When CaFe3O4 [Pm-3m] (spins 120° order) is calculated with DFT-HSE06, the total magnetic moment per atom is 0.00 μ_B/atom.
We ran evGW0@r2SCAN on La₃In₃Se₂S₄ [P1] (at the lattice parameters of Y₃In₃Se₂S₄) and found that its calculated Eg (direct) is 1.549 eV.
When CuAuInSn2 [P3m1] is calculated with HISS, the average DOS within approximately ±0.2 eV of the Fermi level is 0.362 states/eV per atom.
We ran DFT-HSE06 on ordered Sc₃Al₀.₅Ga₀.₅O [Fmmm] and found that its calculated energy band gap is 0.00 eV.
When the Pd-Fe-Co compound Pd₂Fe₃Co₂ [Cm] (at the lattice parameters of Mn₂Fe₃Co₂) is calculated with DFT-r2SCAN, the average DOS within approximately ±0.2 eV of the Fermi level is 0.669 states/eV per atom, the degree of spin polarisation around EF is -63.04 % and the maximum site-projected spin moment is 3.014 μB.
We ran r2SCAN+SOC on Cd4GeTe5 [R-3m] (remark: doubtful: it includes the strain energy of another functional's geometry) and found that its formation energy is -0.32 eV atom⁻¹.
We ran DFT-HSE06 on the Sr-Co-Cu-Zn compound SrCoCuZn [R3m] and found that its V/N is 22.1 Å^3/atom.
We ran rVV10 on C₁₆Cl₈N₂ [P-1] and found that its calculated Eg (direct) is 1.131 eV.